{"compound": "A15 Zr3Au", "method": "r2SCAN meta-GGA", "formation energy [eV/atom]": -0.38}
{"compound": "Mg3Si2O5(OH)4", "space_group": "P31m", "method": "HSE06 hybrid DFT", "formation energy [eV/atom]": -2.33, "experiment": "Mg3Si2O5(OH)4 (chrysotile, antigorite): formation enthalpy -4360 kJ/mol (298.15 K)"}
{"compound": "Cs2GeCl4", "space_group": "P2_12_12", "method": "r2SCAN+rVV10", "formation energy [eV/atom]": -1.75}
{"compound": "ScReN3", "space_group": "R3c", "system": "no spin", "method": "r2SCAN meta-GGA", "formation energy [eV/atom]": -0.77}
{"compound": "CaMg9Si10As20", "space_group": "P2_1", "method": "r2SCAN meta-GGA", "formation energy [eV/atom]": -0.43}
{"compound": "CsOs12Si10Sb2", "space_group": "P4/mmm", "method": "r2SCAN meta-GGA", "formation energy [eV/atom]": -0.28}
{"compound": "CuNbMo2S6", "space_group": "Pnma", "method": "r2SCAN+rVV10", "formation energy [eV/atom]": -1.00}
{"compound": "CsRb2Cu3V2O8", "space_group": "R-3m", "method": "r2SCAN meta-GGA", "formation energy [eV/atom]": -1.92}
{"compound": "CsK6Lu7Hf5O24", "space_group": "C2/m", "method": "r2SCAN meta-GGA", "formation energy [eV/atom]": -3.25}
{"compound": "YPaAs3", "space_group": "P4/nmm", "method": "r2SCAN meta-GGA", "formation energy [eV/atom]": -1.31}
{"compound": "iron monosilicide", "space_group": "Pnma", "method": "r2SCAN meta-GGA", "formation energy [eV/atom]": -0.18, "experiment": "FeSi (FeSi type, P213): formation enthalpy -19.2 kcal/mol"}
{"compound": "CsSc12In11Ta4Se36", "space_group": "C2/m", "method": "r2SCAN+rVV10", "formation energy [eV/atom]": -1.23}